Calculated properties

According to WC, Si5C3Ge2 [No. 119] (at 6 GPa) (remark: doubtful: the k-mesh, or the interpolation on it, may be too coarse) has a mean density of states in a window of roughly ±0.2 eV centred on E_F of 0.165 states/eV per atom. According to HSEsol, Sn3MgO4 [No. 25] has a calculated band gap of 0.84 eV. At the rev-vdW-DF2 level, AlHfGeN [P-6m2] (at 1.5 GPa) shows a mean density of states in a window of roughly ±0.2 eV centred on E_F of 0.211 states/eV per atom. According to r2SCAN+rVV10, CrTiHf2N4 [No. 10] (+1.5% biaxial strain in the (100) plane) has a calculated band gap of 0.00 eV. According to revPBE, Cs2VPbI6 [Fm-3m] has a ΔH_f of -1.25 eV per atom. At the DFT-r2SCAN level, MnNb2B2 [No. 127] shows a mean density of states in a window of roughly ±0.2 eV centred on E_F of 0.448 states/eV per atom, a spin polarization near the Fermi level of 38.34 % and a largest local spin magnetic moment μ_spin of 0.977 Bohr magnetons. According to DFT-PBE, AlScGaInSe6 [No. 146] has a m_e* of 0.28 m0. According to DFT (LDA), ZnCd3S4 [No. 156] (+2.4% biaxial strain in the (0001) plane) has an a-axis length of 4.065 Å, a c-axis length of 12.85 Å, a ρ_calc of 4.793 g/cm3, a nearest-neighbor distance averaged over all atoms of 2.432 Å, a shortest bond length from S to its first coordination sphere of 2.297 Å and a d_max from S to its first coordination shell of 2.500 Å. At the PBE+D3(BJ) level, Fe4STe3 [I4mm] shows an atomic volume of 19.3 Å³ per atom. At the DFT-PBE level, Ti2PbSrO6 [No. 107] shows an atomic volume of 13.1 Å³ per atom. According to PBEsol+D3(BJ), Zn3HgSe2Te2 [No. 156] (+3% biaxial strain in the (0001) plane) has a calculated band gap of 0.00 eV. According to DFT-PBE, In2NSb [P-4m2] has an average Fermi velocity of 5.066 10⁵ m/s. At the HSE06@PBE level, H2PbMoO6 [No. 148] (on the lattice of H2SnMoO6) shows a calculated band gap of 2.40 eV. According to DFT-PBE, MgZnW2O8 [P2] (at 12 GPa) has an a-axis length of 4.615 Å, a b-axis lattice constant of 5.623 Å, a c-axis length of 4.880 Å, a ρ_calc of 7.675 g/cm3, a nearest-neighbor distance averaged over all atoms of 1.870 Å and a shortest bond length from Zn to its first coordination sphere of 1.993 Å. According to DFT-PBEsol, Ga2PSb [No. 160] has an atomic volume of 24.2 Å³ per atom. According to DFT-r2SCAN, In2CaSi2 [No. 99] (+2% biaxial strain in the (001) plane, other dimensions held) has a calculated band gap of 0.00 eV. According to DFT-r2SCAN, Ti2CaBaO6 [No. 38] (-1.5% biaxial strain in the (001) plane, other dimensions held) has a reciprocal of the direction-averaged inverse hole effective mass of 1.269 m0, a strain energy E_s of 8.051 meV/atom and an avg. in-plane stress (+ = tension) of -6.766 GPa. According to PBE+U, Cr3HfSr4O12 [No. 65] has a ΔH_f of -2.87 eV per atom. At the DFT-PBEsol level, AlH2F [No. 123] shows a ΔH_f of -1.17 eV per atom. According to DFT (LDA), Pb2OF2 [No. 12] (on the lattice of Sn2OF2) has a reciprocal of the direction-averaged inverse hole effective mass of 0.790 m0. At the DFT-PBEsol level, V2TaSi3C6 [No. 156] shows a ΔH_f of -0.03 eV per atom. According to DFT-PBE, Sn3Se2Te [No. 164] (+1.5% biaxial strain in the (0001) plane, other dimensions held) (remark: without LO-TO splitting) has a highest Γ-point phonon frequency of 140 cm^-1. At the DFT-r2SCAN level, In8P3As5 [No. 38] shows a reciprocal of the direction-averaged inverse hole effective mass of 0.081 m0. At the PET-MAD-S 1.6 (machine-learned potential) level, TaTiC2 [No. 160] shows an atomic volume of 13.6 Å³ per atom.